{"formula": "amorphous In-Ga-Zn oxide (In:Ga:Zn = 2:1:1)", "case": "O atom (bonded to 2 In and 1 Zn; 3.93 Å from the defect) at interstitial H (charge -1; as a hydroxyl; nearest metals In at 2.6 Å, In at 2.6 Å, Ga at 2.6 Å, In at 3.0 Å and In at 3.1 Å)", "xc": "LAK on r2SCAN geometries", "remark": "such values missed their lab check; a learned potential made the glass; it may ionize in a larger cell; metals trap two of the electrons, and in HSE06 such forms are almost never as stable as charge +1; includes a lasting rearrangement of the glass", "C_Q(¹⁷O) [MHz]": 3.48}
{"formula": "low-density amorphous InGaZnO4 (5.53 g/cm³)", "case": "O atom (bonded to 1 Ga and 2 Zn; 3.95 Å from the defect) at interstitial H (charge +1; as a hydroxyl; nearest metals Ga at 2.3 Å, Ga at 2.3 Å, Zn at 2.5 Å, In at 2.9 Å and In at 3.0 Å)", "xc": "HSE06 on r2SCAN geometries", "remark": "such values missed their lab check; a learned potential made the glass; includes a lasting rearrangement of the glass", "C_Q(¹⁷O) [MHz]": 5.32}